Compound	Space group	Method	Remark	Magnetization M [μB/atom]
ordered Ge₀.₈₇₅Si₀.₁₂₅F₄	I4̄3m	optB86b-vdW	-	0.0
Mg₂BaO₃	Immm	r2SCAN+rVV10	-	0.0
TiGeO₄	Cmmm	DFT (r2SCAN)	-	0.0
ZnCu₂SiTeSe₃	Cm	HSE06+D3	-	0.0
Os₃LuB₂	P6/mmm	DFT (r2SCAN)	-	0.0
TaTi₄C₅	I4/m	DFT (r2SCAN)	-	0.0
MgSc₃C	Pm3̄m	DFT (LDA)	the magnetic order is undecided	0.1
Al₃Sr₅F₁₉	I4/m	DFT (r2SCAN)	-	0.0
ScLuO₂I₂	Pmm2	r2SCAN+rVV10	-	0.0
Nd3CuSnSe7	P63	hybrid DFT (HSE06)	4f moments left out	0.0
Cu₃RhSc₄	Im3̄m	DFT (r2SCAN)	-	0.0
ordered HgSn₀.₅Si₀.₅As₂	I4̄	r2SCAN+rVV10	-	0.0